## orthorhombic uranium trioxide(100) (space group P2_12_12_1), 7.8-Å-thick slab
HSE06 results
EA: 4.4 eV

## Mg3Cd2HgTe6 (space group Cm), neutral Hg-on-Te antisite (site 5 of 6), 36-atom cell, from the pure elements
r2SCAN results
E_form: 2.4 eV

## triclinic Sc4Cr2MnReC2Si4 (space group P1)
PBEsol results
average volume per atom: 14 A^3/atom

## Sr2CoCuP2 (space group P-6m2), (11-20) surface, 7.8 Å film
MS1 results
VBM depth below vacuum: 3.0 eV

## Ti2NbRu6Al3 (space group C2/m), neutral Ru vacancy (next to 4 Al, 2 Nb and 2 Ti), 24-atom cell
WC results
average DOS within approximately ±0.4 eV of the Fermi level: 0.665 states/eV per atom

## TiPt3, (100) thin film, t ≈ 8 Å, outermost Pt atoms replaced with Ni
r2SCAN results
electron work function: 4.1 eV

## PrAsO4 (space group I41/a), (001) surface, 5.7 Å film
PBEsol+SOC results
calculated energy gap: 0.0 eV

## tetragonal SrAgZnSi2 (space group I-4m2)
r2SCAN+rVV10 results
average DOS within approximately ±0.4 eV of the Fermi level: 0.213 states/eV per atom

## tetragonal MoRh2Al (space group P4/mmm)
HSE06 results
remark: doubtful: it includes the strain energy of another functional's geometry
ΔEf: -0.8 eV atom⁻¹

## triclinic Cu2InAlS3Se (space group P1), Hg_Cu defect (site 1 of 2), 1 out of 8
MACE-MPA-0 (machine-learned potential) results
substitution energy E_sub: 1.0 eV

## cubic Sc6Ga2N (space group Fm-3m), Al_Ga defect, 1 out of 8
HSE06 results
average DOS within approximately ±0.4 eV of the Fermi level: 0.708 states/eV per atom

## monoclinic Mn2TiSe4(010) (space group Cm), 7.0-Å-thick slab
PBEsol results
specific surface energy: 0.7 J m⁻²

## orthorhombic Zr3Fe2Si3 (space group Cmcm), Ge_Si defect (next to 2 Fe and 7 Zr), 1 out of 18
PBEsol results
average DOS within approximately ±0.4 eV of the Fermi level: 0.830 states/eV per atom

## PdNiIn4 (space group Fmmm), Pb substituting for In, 1 in 16
r2SCAN+SOC results
remark: doubtful: it includes the strain energy of another functional's geometry
substitution energy E_sub: 0.5 eV

## tetragonal MnFe4Ni5(101) (space group P4/m), 8.9-Å-thick slab
r2SCAN+rVV10 results
remark: doubtful: it includes the strain energy of another functional's geometry
specific surface energy: 2.9 J m⁻²

## orthorhombic molybdenum trioxide, Au_Mo defect, 12.5% Au doping
LDA results
net magnetic moment of the simulation cell (spin only): 1 μB
largest local spin magnetic moment μ_spin: 0.484 μB

## rhombohedral Pd2Te3 (space group R-3)
BEEF-vdW results
remark: doubtful: it includes the strain energy of another functional's geometry
ΔEf: -0.3 eV atom⁻¹

## tetragonal VRuAg2(101) (space group P4/nmm), 8.6-Å-thick slab
HSE06 results
remark: doubtful: it includes the strain energy of another functional's geometry
specific surface energy: 1.8 J m⁻²

## tetragonal niobium oxytribromide (space group P-42_1m), neutral V_Br defect (1-fold site), 40 atoms/cell
vdW-DF-C09 results
net magnetic moment of the simulation cell (spin only): 1 μB
largest local spin magnetic moment μ_spin: 0.405 μB

## PdAu8 (space group I4/mmm)
EAM (force field) results
bulk modulus K: 170 GPa

## Hg3Zn2Te5 (space group I-4m2)
r2SCAN results
remark: doubtful: the gap is so narrow that the bands may be inverted
electron effective mass: 0.03 m₀

## monoclinic In3Ga4AlSb8 (space group Pm), neutral In_i defect, 32 atoms/cell
HSE06 results
calculated electronic gap between occupied and empty levels: 0.000 eV

## cubic Y3PbC (space group Pm-3m)
N12 results
νH: 0.190
polycrystalline longitudinal elastic wave velocity vl: 4.877 km/s
transverse sound velocity vt of the polycrystalline aggregate: 3.018 km/s
Debye temperature from elastic constants: 349.1 K

## orthorhombic KGaSb4 (space group Pnma), neutral V_K defect, vs. pure elements, 48 atoms/cell
HSE06 results
remark: doubtful: it includes the strain energy of another functional's geometry
E_form: 2.2 eV